Ti(NMe2)4 adsorbed on bare C54-TiSi2(001), coverage 0.64 per nm², intact; r2SCAN+rVV10 (remark: partly dissociated, with a bond stretched by over 18%; the thin slab distorts; the surface is metastable, as it has a lower form); distortion energy of the surface on adsorption: 0.47 eV; adsorbate contribution to the deformation energy: 4.00 eV; interaction energy of the deformed adsorbate and surface: -7.41 eV; dispersion component of the adsorption energy from the nonlocal correlation functional: -1.06 eV
α-cristobalite SiO2 (101) with silanol number αOH = 4.9 nm⁻² (single silanols), C atom (in C7H15N2, which has no bond to the surface; bonded to N and 2 C; one of 2 alike) of reacted N,N'-dimethyl-2,4-pentanediimine (enamine) (turned into C7H15N2 (with H from the slab, with no bond to the surface)), adsorbed at an areal density of 0.61/nm²; HSE06 ΔSCF on r2SCAN+rVV10 geometries (remark: its lab check passed, but had no case like this; other products may be lower); C 1s binding energy (referenced to the vacuum level of the adsorbate-free surface, calibrated to one measured line): 292.51 eV
the gas-phase reaction TiCp2Et2 → TiCp2HEt + C2H4; r2SCAN-D4//PBE0-D3(BJ) (remark: not checked against measurements); single-step enthalpy barrier at 298 K: 130.1 kJ/mol
substitutional O on the B site (O_B) in freestanding monolayer h-BN; HSE06; stable charge state at midgap Fermi level: 0.00 e; most positive stable charge state: 1 e; lower end of the range of stable charges: -1 e
product complex for SiCl3(CH2CH2CH3) + Si(CH3)(OSiH3)3 → SiCl2(CH3)(CH2CH2CH3) + SiCl(OSiH3)3 in the gas phase, singlet; second reactant: a molecular model of a methyl; surface modeled: a low-k organosilicate; ωB97X-D3(BJ); d(Si–Cl) for the bond broken by the reaction: 4.17 angstrom; MBO of the Si–Cl bond that breaks in the reaction: 0.00; d(Si–C) for the bond broken by the reaction: 4.42 angstrom; MBO of the Si–C bond that breaks in the reaction: 0.00; Si-C bond distance (bond that forms during the reaction): 1.85 angstrom; Si-C Mayer bond order (bond formed by the reaction): 1.19
symmetric [1-100] tilt GB on the (11-24) plane in hcp Zr; r²SCAN (remark: not checked against measurements; r2SCAN puts another bulk phase lower; a lower structure may exist; may depend on the cell's size; the boundary is a wide layer); reversible work of separation into plain, relaxed crystal faces: 3.38 J m-2
gas-phase dissociative ionization e⁻ + TiCpCl → TiCp⁺ + Cl + 2 e⁻; CCSD(T)//ωB97X-D3(BJ) (remark: not checked against measurements); 0 K thermochemical threshold energy: 11.09 eV
aqueous ligand substitution [ZrF3(OH)(H2O)4] + HF → [ZrF4(H2O)4] + H2O; LC-ωPBE-D3(BJ)/SMD//B3LYP-D4 with no outer waters (remark: not checked against measurements, and ωB97M-V/SMD's mean absolute error on binding constants is 8.1 log units); log K at 25 °C: 10.8
surface decomposition of NH3* to NH2* + H* on the Si termination of CoSi2(111); rev-vdW-DF2 (remark: this method missed its lab check; a stray imaginary mode, so a lower structure may lie near); intrinsic activation energy of the surface step, from the adsorbed reactant: 0.94 eV; apparent activation barrier, referenced to the gas-phase reactant: 0.07 eV
the aqueous cleavage of the Si-O bond of Si(OH)2F-OSi(OH)3 (a cluster model of SiO2) by NH3, 3 further explicit waters, etchant at 1 mol/L, associative path; ωB97M-V/SMD//B3LYP-D4 (remark: this method missed its lab check); Eel(reactant complex) − Eel(separated reactants): -85.3 kJ/mol; ΔE‡_el (separated reactants → TS1, Si-N bond formation): -45.7 kJ/mol; electronic energy of INT1 (adduct) relative to the isolated reactants: -75.4 kJ/mol; electronic energy change from the separated reactants to the second transition state, in which a new Si–O bond is formed: -28.8 kJ/mol; ΔEel(separated reactants → adduct IM2): -48.0 kJ/mol; TS3 electronic energy relative to the sum of the isolated reactant energies (3-fold H transfer): -2.5 kJ/mol
MgCu2-type SrAl2, r²SCAN geometry; r2SCAN + Boltzmann transport with a constant relaxation time (remark: this method missed its lab check on Hall coefficients for a constant mean free path); ordinary Hall effect (OHE) coefficient at 295 K (weak field, negative for electrons): 2.39 ×10⁻¹⁰ m³/C
[Cr(HO2)3(H2O)3]⁰(aq), octahedral, quartet, ligand bound by 3 O, protonated at O ×3; ligand, in any protonation state: peroxide; B3LYP-D4/C-PCM with no outer waters; minimum Cr–O_ligand bond length: 1.927 angstrom; longest bond length from Cr to the ligand's O: 1.932 Å; distance from Cr to the nearest coordinated water oxygen: 2.093 angstrom; d_max(Cr–OH2): 2.099 angstrom
gas-phase ion-pair dissociation e⁻ + GaH2(NH3) → GaH(NH3)⁺ + H⁻ + e⁻; B2GP-PLYP-D3(BJ)//ωB97X-D3(BJ) (remark: not checked against measurements); 0 K thermochemical threshold energy: 8.34 eV
silicon (Si), point defect Ta_i, each chemical potential set to the energy per atom of the pure element; r2SCAN with HSE06 band edges (remark: a lower state may be missing; not checked against measurements); formation energy (EF = Eg/2): 2.96 eV; most stable charge state with the Fermi level at midgap: 0.00 e
a-InGaZnO (In:Ga:Zn = 2:1:3), 10 O atoms (those within 4 Å of the defect) at an O vacancy (charge +2; the missing O was bonded to 2 In, 1 Ga and 1 Zn; nearest metals In at 2.4 Å, In at 2.5 Å, Zn at 2.6 Å, Ga at 2.8 Å and Zn at 2.9 Å); r²SCAN (remark: not checked against measurements; a learned potential made the glass; without the cell's charged background, about 0.2 eV higher per unit of positive charge); initial-state contribution to the mean oxygen 1s binding-energy shift from the same atoms in the absence of the defect: 0.26 eV
gaseous BCl(NMe2)2, name: chlorobis(dimethylamino)borane; r2SCAN-D4//ωB97X-D3(BJ) (remark: not checked against measurements); AIE: 7.67 eV